Calculated properties

DFT-r2SCAN gives Ca12Ni6Ga (Im-3) a ΔHf of -0.06 eV/atom.
r2SCAN+U+rVV10 predicts that MoTl₃Cl₅ (Cmme) has a ΔHf of -1.09 eV/atom.
DFT-r2SCAN predicts that ZnPt₅P (P4/mmm) has a ΔHf of -0.47 eV/atom.
DFT-PBE gives Pt₅P₂ (C2/c) (no spin) a ΔHf of -0.32 eV/atom.
HSE06+D3 gives ZnAsO₂F (P1) a ΔHf of -1.62 eV/atom.
DFT-PBE predicts that Y₂B₃C₅ (Pmc2₁) has a ΔHf of -0.38 eV/atom.
DFT-r2SCAN predicts that RbSrF3 (Pnma) has a ΔHf of -3.65 eV/atom.
HSEsol predicts that Ca2AsBr (R-3m) has a ΔHf of -1.72 eV/atom.